Simulation summary

At the r2SCAN on HSE06 geometries level, Ta on Zr's site in monoclinic ZrO2 in P21/c (charge 0, spin 1/2, about C1 symmetry, nucleus: O with 1 Ta at 2.05 Å and 2 Zr at 2.05 to 2.17 Å, 2.05 Å from the atom with the most spin) shows a quadrupole coupling eQVzz/h of ¹⁷O of -1.22 MHz and a net spin on the atom (in its Voronoi cell) of 0.027 electrons.
According to PBEsol on HSE06 geometries, an Os dopant on an Al site in α-Al₂O₃ (charge +1, spin 1, about C1 symmetry, nucleus: O with 3 Al at 1.90 to 2.07 Å and 1 Os at 1.98 Å, 1.98 Å from the atom with the most spin) (remark: not fully relaxed; the sign means little, as η is near 1) has a quadrupole coupling eQVzz/h of ¹⁷O of 2.76 MHz.
At the r2SCAN on HSE06 geometries level, a Mn dopant on a Hf site in hafnon (HfSiO₄) (charge 0, spin 3/2, about C2v symmetry, nucleus: O with 1 Si at 1.65 Å, 1 Mn at 1.92 Å and 1 Hf at 2.37 Å, 1.92 Å from the atom with the most spin, mean of 2 alike) shows a quadrupole coupling eQVzz/h of ¹⁷O of -5.08 MHz and a net spin on the atom (in its Voronoi cell) of 0.018 electrons.
According to r2SCAN on HSE06 geometries, the Al-O pair (Al_Y–Oᵢ) in cubic Y₂O₃ in Ia-3, #206 (charge +1, spin 1/2, on the Y site with 6 O at a mean 2.28 Å, about C1 symmetry, nucleus: O with 1 O at 1.44 Å and 3 Y at 2.24 to 2.37 Å, 3.42 Å from the atom with the most spin) (remark: this charge is never the stable one) has a quadrupole coupling eQVzz/h of ¹⁷O of -17.7 MHz and a net spin on the atom (in its Voronoi cell) of 0.059 electrons.
According to r2SCAN on HSE06 geometries, Fe on Ga's site next to Mg on Ga's site in β-Ga2O3 in C2/m (charge -1, spin 5/2, on the Ga site with 6 O at a mean 2.00 Å and the Ga site with 6 O at a mean 2.00 Å, about C1 symmetry, nucleus: O with 1 Ga at 1.81 Å, 1 Fe at 1.89 Å and 1 Mg at 2.04 Å, 1.89 Å from the atom with the most spin) has a quadrupole coupling eQVzz/h of ¹⁷O of -3.80 MHz and a net spin on the atom (in its Voronoi cell) of 0.208 electrons.
According to r2SCAN on HSE06 geometries, the In-H pair (In_Hf–Hᵢ) in m-HfO₂ (charge +1, spin 1/2, about C1 symmetry, nucleus: O with 2 Hf at 2.06 to 2.09 Å and 1 In at 2.07 Å, 2.72 Å from the atom with the most spin) has a quadrupole coupling eQVzz/h of ¹⁷O of -2.67 MHz and a net spin on the atom (in its Voronoi cell) of 0.035 electrons.
According to r2SCAN on HSE06 geometries, a Zn dopant on a La site in hexagonal La₂O₃ (charge -2, spin 1/2, about Cs symmetry, nucleus: O with 1 Zn at 2.14 Å and 3 La at 2.40 to 2.43 Å, 2.14 Å from the atom with the most spin, mean of 3 alike) (remark: this charge is never the stable one) has a quadrupole coupling eQVzz/h of ¹⁷O of -2.55 MHz and a net spin on the atom (in its Voronoi cell) of 0.050 electrons.
According to PBEsol on HSE06 geometries, the W-H pair (W_Hf–Hᵢ) in HfZrO₄ in Pc, #7 (polar orthorhombic phase, Hf and Zr in alternate (001) planes, charge +1, spin 1, about C1 symmetry, nucleus: O with 1 W at 2.07 Å, 2 Zr at 2.15 to 2.28 Å and 1 Hf at 2.23 Å, 2.07 Å from the atom with the most spin) (remark: the sign means little, as η is near 1) has a quadrupole coupling eQVzz/h of ¹⁷O of 1.55 MHz.